{"formula": "ZnTe (F-43m) with Ga on 6.25% of the Zn sites (1.1×10²¹ cm⁻³)", "case": "periodic array of neutral dopants, at the undoped r2SCAN+rVV10 lattice, no spin-orbit coupling", "xc": "TASK on r2SCAN geometries", "remark": "not checked against measurements", "theoretical mean energy of the minority-spin Ga s level in the gap (above the valence band edge) [eV]": 2.47, "theoretical bottom of the minority-spin Ga s level in the gap (above the valence band edge) [eV]": 2.21, "theoretical top of the minority-spin Ga s level in the gap (above the valence band edge) [eV]": 2.56, "filling of the minority-spin Ga s level in the gap [%]": 0.0, "share on Ga of the minority-spin Ga s level in the gap [%]": 34}